| formula | case | theory | remark | result |
|---|---|---|---|---|
| unpassivated, adsorbate-free Ge(001) surface, 2×1 | reaction SiH2Cl2(g) → SiHCl2* + H* (dissociative adsorption; SiHCl2 goes to the B atom and H to the Ge atom) at the two atoms of one dimer (bare Ge and bare B), lateral cell area of 2.56 nm² | rev-vdW-DF2//r2SCAN+rVV10 | r2SCAN+rVV10 missed its lab check on barriers; a higher saddle may lie on the way; one fragment hasn't reached its own site; the saddle covers only a later part of the step | activation barrier (from the start of the path) 0.36 eV; transition-state energy (relative to the separated reactants) -0.36 eV |
| (110)-oriented germanium in which every top surface atom carries one F atom | etch step (*Ge)GeF3 + *Ge-F → *Ge + *Ge + GeF4(g) (GeF4 leaving, with a neighbour's F; once the site has reacted with 2 F2), 1.36 nm² slab model | RPBE//r2SCAN+rVV10 | r2SCAN+rVV10 missed its lab check on barriers | activation barrier 0.58 eV |
| a-TeO2 | reaction Te-O + NH3 → Te-NH2 + H-O of one molecule with one Te-O bond, attack at the Te of one TeO4 unit, 1.99 Å bond taken as typical, leaving O shared by 2 Te with a bridging angle of 123° | r2SCAN+rVV10 | barely checked against measurements; a learned potential made the glass; other bonds change too; probably about 0.2 eV too low, to judge by coupled cluster on molecules; includes the molecule's move from another atom, where it may react more easily; the attacked bond doesn't fully break | activation barrier (from the molecule's lowest state beside the bond) 1.58 eV |
| adsorbate-free amorphous HfO2 | etch step CH3F(g) → CH3 (on 1 O) + F (on 1 Hf), with the surface's O-Hf formed, and Hf-O parted (CH3F breaking its C-F bond), A = 1.19 nm² per surface cell | ωB97M-V//r2SCAN+rVV10 | not checked against measurements; one patch of a glass that a learned potential made | activation barrier (from the adsorbed state) 1.13 eV; transition-state energy (relative to the separated reactants) 0.05 eV; reverse barrier 2.01 eV |
| α-cristobalite SiO2(101) with 4.9 single silanols per nm² | reaction O-H* + GaCl3 → O-GaCl2* + HCl (first ligand exchange), 1.63 nm² cell | rev-vdW-DF2//r2SCAN+rVV10 | r2SCAN+rVV10 missed its lab check on barriers | activation barrier (from the adsorbed state) 0.78 eV; transition-state energy (relative to the separated reactants) -0.35 eV; reverse barrier (from the adsorbed products) 0.40 eV |
| Si0.5Ge0.5(100) (2×1) reconstruction with one Cl on each atom of the dimers | etch step (*Si)GeCl3 + Cl(g) → *Si• + GeCl4(g) (Cl• breaking the last Ge-Si back bond, from the Ge side; once the site has reacted with 2 Cl2), initial first coordination shell of one Ge: Cl at 2.17, 2.18, 2.19 Å and Si at 2.53 Å, in-plane cell area 1.22 nm² | HSE06-D3(BJ)//r2SCAN+rVV10 | this method missed its lab check on barriers; a lower path may exist; includes the strain of a crowded layer; one random arrangement of the alloy; semilocal DFT tends to lower or remove radicals' barriers | activation barrier (from the adsorbed state) 0.57 eV; reverse barrier (from the adsorbed products) 4.20 eV; overall barrier (largest rise from any state to a later one, desorption included) 0.57 eV |
| 1L-WSe2 | etch step O3(g) → O (on 1 Se) + O2 (near the surface, with no covalent bond to it) (O3 breaking its O-O bond), A = 1.51 nm² per surface cell | HSE06-D3(BJ)//r2SCAN+rVV10 | not checked against measurements; a spin crossing wasn't calculated; its electronic state is in doubt | activation barrier (from the adsorbed state) 0.90 eV; reverse barrier 2.22 eV; overall barrier (largest rise from any state to a later one) 0.90 eV |
| otherwise clean GaAs(110) surface | reaction CH3* + H* → CH4(g) (recombinative desorption) at two bonded surface atoms (In-CH3 and As-H), lateral cell area of 1.35 nm² | RPBE//r2SCAN+rVV10 | r2SCAN+rVV10 missed its lab check on barriers; a higher saddle may lie on the way | activation barrier 1.52 eV; reverse barrier (from the adsorbed products) 2.24 eV |
| β-phase Si3N4(0001) with surface group densities of 6.0 nm⁻² (NH2) and 6.0 nm⁻² (NH) | reaction N-H* + Ni(acac)2 → N-Ni(acac)* + Hacac (first ligand exchange), lateral cell area of 1.50 nm² | r2SCAN+rVV10 | this method missed its lab check on barriers; a spin crossing wasn't calculated | activation barrier (from the adsorbed state) 1.85 eV; transition-state energy (relative to the separated reactants) 0.57 eV; reverse barrier (from the adsorbed products) 0.42 eV |
| amorphous TiO2 | reaction Ti-O + CH3OH → Ti-OCH3 + H-O of one molecule with one Ti-O bond, at one 1.96 Å bond picked as typical, with the attacked Ti bonded to 6 O, and the leaving O to 3 Ti at angles of 99° and 102° to the bond | rev-vdW-DF2 on r2SCAN+rVV10 geometries | barely checked against measurements; a learned potential made the glass; other bonds change too; probably about 0.2 eV too low, to judge by coupled cluster on molecules; the search is unsure in glasses with a metal; includes the molecule's move from another atom, where it may react more easily; the attacked bond doesn't fully break | activation barrier (from the molecule's lowest state beside the bond) 3.72 eV |
| H-terminated Si(110) except at the reaction site | reaction SnCl4(g) → SnCl3* + Cl* (dissociative adsorption) at two top atoms that face each other across a trough (bare Si and bare Si), lateral cell area of 1.25 nm² | r2SCAN+rVV10 | this method missed its lab check on barriers; no saddle was found | activation barrier (from the start of the path) 0.00 eV |
| fluorinated (-111) surface of monoclinic ZrO2 (18.0 F per nm²) | etch step HBr(g) → Br (on 1 Zr) + H (on 1 O), with the surface's Zr-F and Zr-F formed, and O-Zr and Zr-F parted (HBr splitting its H-Br bond, starting over Zr and O), 1.33 nm² slab model | rev-vdW-DF2//r2SCAN+rVV10 | not checked against measurements; a higher saddle may lie on the way; a lower path may exist; the saddle covers only a later part of the step; the surface is metastable, as it has a lower form | activation barrier (from the adsorbed state) 0.94 eV; transition-state energy (relative to the separated reactants) 0.65 eV; overall barrier (largest rise from any state to a later one) 0.94 eV |